Calculated properties

1. amorphous-phase InGaZnO4, In atom (with a share of the trapped electrons; neighbours O at 2.19, 2.45 and 2.45 Å; nearest metal Ga at 2.81 Å; 2.55 Å from the defect) at an O vacancy holding one H (charge -1; as H on metal; the missing O was bonded to 1 Ga and 2 Zn; nearest metals Ga at 1.8 Å, Zn at 2.1 Å, In at 2.5 Å, Zn at 3.0 Å and Zn at 3.4 Å): LAK ΔSCF on r2SCAN geometries (remark: not checked against measurements; a learned potential made the glass; metals trap two of the electrons, and in HSE06 such forms are almost never as stable as charge +1; includes a lasting rearrangement of the glass; without the cell's charged background, about 0.2 eV higher per unit of positive charge) core-level In 3d binding-energy shift (relative to its element's mean in the defect-free film) 0.44 eV